When unstrained Mn2CoAl (inverse Heusler, F-43m) is measured, the saturation moment per atom is 0.487 μB (arc-melted). Mn2CoAl (F-43m) (+0.75% biaxial strain in the (110) plane) was studied in PBEsol (remark: doubtful), where its magnetic moment equals 0.50 μ_B/atom.
Within MACE-MPA-0 (machine-learned potential), Rb2Ga2As2O (C2/m) is found to have a mean atomic volume of 25.3 Å3/atom.
Experimentally, unstrained AuAl2 (fcc, Fm-3m) has a density of 7.71 g/cm³ (X-ray density from lattice constant). Within r2SCAN, fluorite-type AuAl2 (uniaxial strain ∥ [110]: -2%) is found to have a ρ_calc of 7.742 g cm⁻³, a mean nearest-neighbour distance of 2.590 Å, a minimum distance from Al to its nearest neighbors of 2.590 Å, a longest Al–X distance (X = first-shell neighbor) of 2.601 Å and a strain averaged over the two transverse directions of 0.719 %.
Sc4SbS2 (Cmcm) was studied in PET-OMAD-S (machine-learned potential), where its bulk elastic modulus equals 88 GPa.
Within PBEsol, IrCu2Al4 (Cmmm) is found to have a bulk elastic modulus of 147 GPa.
Within PBEsol, TiTa2Mo (P4_2/mmc) is found to have a mean atomic volume of 16.6 Å3/atom.
Within LDA, GaAl2N2As (P3m1) (remark: doubtful: it includes the strain energy of another functional's geometry) is found to have an E_f of -0.78 eV per atom.
PdO2F2 (P-1) was studied in r²SCAN+D3(BJ) (remark: doubtful), where its hole effective mass m_h* harmonically averaged over directions equals 3.619 m₀.
Zr6RuSi2 (P-62m) (on the lattice of Zr6RuGa2) was studied in SevenNet-l3i5 (machine-learned potential), where its VRH shear modulus G equals 38.11 GPa, its Young's modulus (Voigt–Reuss–Hill average) equals 101.4 GPa, its elastic constant C11 equals 164.9 GPa, its elastic constant C12 equals 83.01 GPa, its elastic constant C13 equals 79.49 GPa and its elastic constant C33 equals 108.6 GPa.
Within mBEEF, TiPt4Al3 (P4/mmm) is found to have an average DOS within approximately ±0.2 eV of the Fermi level of 0.442 states/eV per atom.
Within SOGGA, Ni8As2P (C2/m) (+1.6% (001) biaxial strain) is found to have an average DOS within approximately ±0.4 eV of the Fermi level of 0.573 states/eV per atom.
C8H12S4 (P-1) (at 3 GPa) was studied in B1WC, where its calculated lowest direct bandgap equals 2.615 eV.
Within HSE06+D3, In2GaSe2S (P3m1) is found to have a unit cell dimension a of 3.882 Å, a unit-cell parameter c of 25.09 Å, a ρ_calc of 4.963 g cm⁻³, a mean nearest-neighbour distance of 2.540 Å, a minimum distance from S to its nearest neighbors of 2.515 Å and a longest S–X distance (X = first-shell neighbor) of 2.518 Å.
MgLa3N (Pmmm) (-3% (010) biaxial strain, out-of-plane dimension fixed) was studied in r2SCAN, where its mean nearest-neighbour distance equals 2.739 Å, its minimum distance from N to its nearest neighbors equals 2.516 Å and its longest N–X distance (X = first-shell neighbor) equals 2.585 Å.
YAgCuPb (F-43m) was studied in WC, where its mean atomic volume equals 20.2 Å3/atom.
Pb5Si4C3 (Pm) (at p = 1 GPa) was studied in PBEsol, where its average DOS within approximately ±0.4 eV of the Fermi level equals 0.272 states/eV per atom.